Calculations on an Au atom occupying a Ga lattice site (Au_Ga) in gallium arsenide (GaAs) (charge 0, spin 1, about C3v symmetry, nucleus: As with 3 Ga at 2.42 to 2.43 Å and 1 Au at 2.47 Å, 2.47 Å from the atom with the most spin) with r2SCAN on HSE06 geometries (remark: the ground state is unsure; sensitive to the k-mesh; rough, as it's sensitive to the k-mesh; the isotropic part lacks core polarization; in a test radical the isotropic part was over 25% off the all-electron value) yield an A_iso(⁷⁵As) of -15.5 MHz and a ⁷⁵As anisotropic HFCC (A∥ − A_iso)/2 of -5.56 MHz.